{"compound": "RhNbO4", "space_group": "P2/c", "method": "DFT-PBEsol", "harmonic mean of the directional hole effective masses [m₀]": 1.437, "VRH shear modulus G [GPa]": 72.83, "VRH Young's modulus [GPa]": 197.4, "Voigt-Reuss-Hill Poisson ratio ν_VRH": 0.355, "longitudinal sound speed in the polycrystalline material [km/s]": 6.988}
{"compound": "VGeO₄", "space_group": "I4₁md, No. 109", "method": "mBEEF", "harmonic mean of the directional hole effective masses [m₀]": 3.852, "largest on-site spin moment [Bohr magnetons]": 1.083}